DFT results

Ti$_{4}$GeSi$_{7}$ (I2$_{1}$2$_{1}$2$_{1}$, no. 24), Si 2p photoelectron line, reference: silicon, in space group 227 by DFT-r2SCAN -> BE relative to E$_{F}$ 98.80 eV, core-level binding energy shift 0.01 eV, initial-state core-level shift 0.39 eV, BE shift due to core-hole screening -0.38 eV
Zr$_{2}$Al$_{4}$C$_{5}$ (R$\bar{3}$m, no. 166), C 1s photoelectron line, reference: graphite, in space group 194 by DFT-r2SCAN -> BE relative to E$_{F}$ 281.13 eV, core-level binding energy shift -3.27 eV, initial-state core-level shift -2.20 eV, BE shift due to core-hole screening -1.07 eV
Ti$_{7}$MoN$_{8}$ (Fm$\bar{3}$m, no. 225), Ti 2p photoelectron line, reference: titanium, in space group 194 by DFT-r2SCAN -> BE relative to E$_{F}$ 454.87 eV, core-level binding energy shift 1.07 eV, initial-state core-level shift 1.14 eV, BE shift due to core-hole screening -0.07 eV
Y$_{5}$Pt$_{2}$In$_{4}$ (Pbam, no. 55), Y 3d photoelectron line, reference: yttrium, in space group 194 by DFT-r2SCAN -> BE relative to E$_{F}$ 156.13 eV, core-level binding energy shift 0.33 eV, initial-state core-level shift 0.15 eV, BE shift due to core-hole screening 0.18 eV